Computed values

polar orthorhombic hafnium dioxide [Pca21], hafnium–oxygen divacancy (V_Hf–V_O), most stable geometry for each charge state / DD-r²SCAN (remark: not checked against measurements) / relaxation volume at charge -2, Fermi level at the top of the valence band: 6.1 Å³ / relaxation volume at charge -2, Fermi level at the bottom of the conduction band: 2.4 Å³ / slope of defect formation energy vs. (001) biaxial tensile strain, charge state -2, Fermi level at VBM: -15 meV/% / dE_f/dε (uniaxial stress ∥ [100], tensile ε > 0, q = -2, EF = E_VBM): 16 meV/%
Ru(CH2C(CH)CH2) adsorbed on Al-terminated RuAl(100) precovered with 1.9 tmm per nm², 1.07 nm² cell, tmm: trimethylenemethane / rev-vdW-DF2 / adsorbate net charge from Bader charge analysis: -2.83 e / ΔΦ (after minus before adsorption): 0.31 eV / top harmonic vibrational frequency of the adsorbed species: 3046 1/cm
single Cu adatom on the Mo(110) surface whose outermost layer is one-quarter Ag / RPBE (remark: not checked against measurements; the added element's arrangement is assumed) / hopping barrier along the easiest diffusion direction: 0.537 eV / exchange diffusion barrier with a surface atom: 0.448 eV
InGaZnO4 [P2/m], interstitial O, with its cations ordered, net spin 1 μB at charge +1 and 0 μB at charge 0 / HISS (remark: such values missed their lab check) / E(q = +1, Req of q = 0) − E(q = +1, Req of q = +1): 1.43 eV / dimensionless Huang–Rhys coupling constant S for the defect relaxing in charge state +1 from its charge 0 geometry: 41 / effective phonon energy at charge +1, +1/0 configuration coordinate: 31 meV / E(q = 0, Req of q = +1) − E(q = 0, Req of q = 0): 1.66 eV / dimensionless Huang–Rhys coupling constant S for the defect relaxing in charge state 0 from its charge +1 geometry: 45 / effective phonon energy at charge 0, +1/0 configuration coordinate: 34 meV
otherwise clean GaN(10-10), reaction NH2* + H* → NH* + H2(g) (elimination from an adsorbed fragment; the group's H leaves with the other site's H, and its N atom bonds to that site) at two bonded surface atoms (Ga-NH2 and N-H), 1.32 nm² cell / r²SCAN+rVV10 / N-N bond length of the newly formed bond in the product: 1.54 Å
non-crystalline In-Ga oxide of metal composition In:Ga = 3:1, In atom (bonded to 6 O; 2.72 Å from the defect) at interstitial H (charge +1; as a hydroxyl; nearest metals In at 2.5 Å, In at 2.7 Å, In at 2.7 Å, Ga at 2.8 Å and Ga at 2.9 Å) / HSE06 on r²SCAN geometries (remark: such values missed their lab check, which had only other elements; a learned potential made the glass; includes a lasting rearrangement of the glass) / C_Q(¹¹⁵In): 139 MHz
one H sitting in an O vacancy of amorphous Ga-Zn oxide having Ga:Zn = 1:5, q = -1, H bound to 3 Zn at 1.70/2.04/2.05 Å, closest H···O contact 2.50 Å / r2SCAN (remark: a learned potential made the glass; this method's wavenumbers just missed their lab check) / maximum harmonic vibrational wavenumber of H: 1298 1/cm / Bader net charge on hydrogen: -0.45 e
clean Ru(0001) surface, Cl atom (bonded to 3 Ru of the surface) of reacted Si(nPr)Cl3 (split into C3H7Cl2Si (on Ru) and Cl (on Ru)), adsorbate coverage of 0.99 per nm² / r²SCAN ΔSCF on r²SCAN+rVV10 geometries (remark: its lab check passed, but had no case like this; other products may be lower) / binding energy of the Cl 2p3/2 photoemission line (zero at the Fermi level, calibrated using one measured line): 198.89 eV
aqueous cleavage of the Si-Si bond of SiH3-SiH3 (a cluster model of silicon) by F⁻, associative attack at 1 molar etchant, with 3 more water molecules included explicitly / r²SCAN-D4/SMD//B3LYP-D4 (remark: this method missed its lab check) / Gibbs free energy of the product complex relative to the separated reactants at 25 °C: -29.7 kJ mol⁻¹
gas-phase ion-pair formation e⁻ + SbH2(SiMe3) → SbH2⁻ + SiMe3⁺ + e⁻ / r²SCAN-D4//ωB97X-D3(BJ) (remark: not checked against measurements) / 0 K thermochemical threshold energy: 7.47 eV
Al2O3(0001) (α phase, clean surface), surface Al atom (bonded to 3 O, and to Cl of the adsorbate; 0.5 Å above the adsorbate-free surface's top heavy atom) beside intact adsorbed BCl3, adsorbate coverage of 0.73 per nm² / PBEsol ΔSCF on r²SCAN+rVV10 geometries (remark: its lab check passed, but had no case like this; its calibration, in a metal, may not carry over; at best metastable, as a reacted form is lower; a bond of the surface opens) / Al 2p3/2 XPS binding energy referred to the vacuum level of the surface before adsorption and calibrated to a single measured peak: 79.42 eV
beta-carborundum, O substitutional on C neighboring a P substitutional on Si (O_C–P_Si), most stable geometry for each charge state / HSE06 (remark: the pair may not be bound; not checked against measurements) / ε(+3/+2) − Ev: 0.30 eV / shift per unit pressure of the (+3/+2) defect level measured from the valence band edge, ET − EV: 7 meV/GPa / pressure dependence of the (+3/+2) level depth below EC, d(EC − ET)/dP: -10 meV/GPa